{"compound": "a-In–Ga–Zn–O with cation ratio In:Ga:Zn = 1:1:2", "system": "Zn atom (bonded to 5 O at 1.98 to 2.12 Å), pristine, quenched model 6", "method": "r2SCAN with semicore states", "remark": "such values missed their lab check; a learned potential made the glass", "⁶⁷Zn C_Q [MHz]": 24.4}
{"compound": "amorphous InGaZnO4 of low density (5.53 g/cm³)", "system": "Zn atom (bonded to 5 O; 2.37 Å from the defect) at interstitial H (charge +1; as a hydroxyl; nearest metals Zn at 2.3 Å, Zn at 2.4 Å, In at 2.5 Å, Ga at 2.7 Å and Ga at 3.4 Å)", "method": "LAK on r2SCAN geometries", "remark": "such values missed their lab check; a learned potential made the glass", "⁶⁷Zn C_Q [MHz]": 14.0}
{"compound": "a-In–Ga–Zn–O with cation ratio In:Ga:Zn = 5:1:3", "system": "Zn atom (bonded to 3 O; to 4 O without the defect; 2.25 Å from the defect) at an O vacancy (charge 0; the missing O was bonded to 3 In; nearest metals In at 2.0 Å, Zn at 2.2 Å, In at 2.4 Å, In at 2.5 Å and In at 2.9 Å)", "method": "HSE06 on r2SCAN geometries", "remark": "such values missed their lab check; a learned potential made the glass; the structure isn't a minimum in HSE06; it may ionize in a larger cell", "⁶⁷Zn C_Q [MHz]": -24.0}
{"compound": "amorphous In-Ga-Zn oxide (In:Ga:Zn = 2:1:3)", "system": "Zn atom (bonded to 4 O; 2.70 Å from the defect) at an O vacancy holding one H (charge -1; as H on metal; the missing O was bonded to 1 In, 2 Ga and 1 Zn; nearest metals Ga at 1.3 Å, In at 1.7 Å, Zn at 2.7 Å, Ga at 3.1 Å and Zn at 3.3 Å)", "method": "HSE06 on r2SCAN geometries", "remark": "such values missed their lab check; a learned potential made the glass; metals trap two of the electrons, and in HSE06 such forms are almost never as stable as charge +1", "⁶⁷Zn C_Q [MHz]": 30.3}
{"compound": "amorphous Ga-Zn oxide (Ga:Zn = 5:1)", "system": "Zn atom (bonded to 4 O; 2.92 Å from the defect) at an O vacancy holding two H (charge +2; as one H on metal and a hydroxyl; the missing O was bonded to 2 Ga and 2 Zn; nearest metals Ga at 1.8 Å, Zn at 2.2 Å, Ga at 2.3 Å, Zn at 2.5 Å and Ga at 3.2 Å)", "method": "r2SCAN", "remark": "such values missed their lab check; a learned potential made the glass", "⁶⁷Zn C_Q [MHz]": 14.2, "quadrupolar asymmetry parameter η_Q": 0.15}
{"compound": "amorphous In-Ga-Zn oxide (In:Ga:Zn = 1:1:4)", "system": "Zn atom (bonded to 4 O; 3.62 Å from the defect) at an O vacancy holding one H (charge +1; as H on metal; the missing O was bonded to 4 Zn; nearest metals Zn at 2.0 Å, Zn at 2.0 Å, Zn at 2.0 Å, Zn at 3.0 Å and Zn at 3.4 Å)", "method": "HSE06 on r2SCAN geometries", "remark": "such values missed their lab check; a learned potential made the glass", "⁶⁷Zn C_Q [MHz]": -18.8}
{"compound": "amorphous ternary oxide containing indium and zinc in a mole ratio of 1 to 1", "system": "Zn atom (bonded to 4 O; 3.62 Å from the defect) at interstitial H (charge -1; as H on metal; nearest metals In at 1.8 Å, In at 2.0 Å, In at 2.9 Å, In at 2.9 Å and In at 3.0 Å)", "method": "LAK on r2SCAN geometries", "remark": "such values missed their lab check; a learned potential made the glass; usually not the lowest form at this charge", "⁶⁷Zn C_Q [MHz]": 22.2}
{"compound": "a-In–Ga–Zn–O with cation ratio In:Ga:Zn = 2:1:1", "system": "Zn atom (bonded to 3 O; to 4 O without the defect; 2.80 Å from the defect) at interstitial H (charge -1; as a hydroxyl; nearest metals In at 2.5 Å, In at 2.7 Å, Zn at 2.8 Å, Zn at 2.8 Å and In at 2.9 Å)", "method": "LAK on r2SCAN geometries", "remark": "such values missed their lab check; a learned potential made the glass; the structure isn't a minimum in HSE06; metals trap two of the electrons, and in HSE06 such forms are almost never as stable as charge +1; includes a lasting rearrangement of the glass", "⁶⁷Zn C_Q [MHz]": 15.2}